Calculated properties

rock-salt MgO, Bi_Mg, charge +1 by r²SCAN → nearest-neighbor Bi–O distance (6 O atoms) 2.26 Å, radial force constant kr between Bi and each of its 6 nearest O neighbours 6.5 eV/Å²